First-principles data

r2SCAN gives LaZr2F11 [Ibam] a static dielectric constant of 8.5.
r2SCAN predicts that La(CN2)Cl [P21/m, no. 11] has a static dielectric constant of 13.8.
r2SCAN and r2SCAN+rVV10 predicts that AgGaSe2 [P-4m2, no. 115] has a static dielectric constant of 11.1. Experiment gives AgGaSe2 (I-42d) a static permittivity of 10.48 (along c, 300 K, infrared).
r2SCAN and r2SCAN+rVV10 gives Ba2SiSe2S2 [P21/m, no. 11] a static dielectric constant of 10.5.
PBEsol+U predicts that A-site-ordered perovskite CaCu3Mn4O12 has a static dielectric constant of 30.1.
r2SCAN and r2SCAN+rVV10 predicts that alpha-Cs2CdI4 [P21/m, no. 11] has a static dielectric constant of 8.2.
PBEsol+U predicts that BaYCuFeO5 [P4mm, no. 99] has a static dielectric constant of 21.0.
r2SCAN predicts that beta-Zr2N2S has a static dielectric constant of 21.7.